Computed values

When Ga2In2P3As in Cc is calculated with DFT-HSE06, the enthalpy of formation is -0.38 eV atom⁻¹. We ran DFT-PBEsol on Pb2FeBiO6 in Fm-3m, no. 225 (remark: doubtful) and found that its enthalpy of formation is -1.05 eV atom⁻¹. When Ru4NiCu3Al8 in Amm2, no. 38 is calculated with optPBE-vdW, the enthalpy of formation is -0.54 eV atom⁻¹. When MnNi5Zn6 in Immm, no. 71 is calculated with BLYP (remark: doubtful: it includes the strain energy of another functional's geometry), the enthalpy of formation is -0.10 eV atom⁻¹. We ran DFT-HSE06 on Ba6NiCu in P-31c and found that its enthalpy of formation is 0.00 eV atom⁻¹. When MgY2Ag in P4mm, no. 99 is calculated with DFT-r2SCAN, the enthalpy of formation is -0.12 eV atom⁻¹. When CsIBr in C2/m, no. 12 (C2/m-ordered, unlike-pair fraction 100%) is calculated with DFT-HSE06, the enthalpy of formation is -1.34 eV atom⁻¹. When GaAlBP3 in Imm2, no. 44 is calculated with DFT-r2SCAN, the enthalpy of formation is -0.37 eV atom⁻¹. When CoW in Pm-3m, no. 221 is calculated with RPA@PBEsol (remark: not the ground state; doubtful: it includes the strain energy of another functional's geometry), the enthalpy of formation is 0.39 eV atom⁻¹. We ran DFT-HSE06 on CdZr3S in Cmcm, no. 63 and found that its enthalpy of formation is -0.80 eV atom⁻¹. When TaWNiAl5 in Pmm2 is calculated with DFT-PBEsol, the enthalpy of formation is -0.24 eV atom⁻¹. We ran AM05 on Hf3ZrC3N in Amm2, no. 38 (remark: doubtful: it includes the strain energy of another functional's geometry) and found that its enthalpy of formation is -1.31 eV atom⁻¹.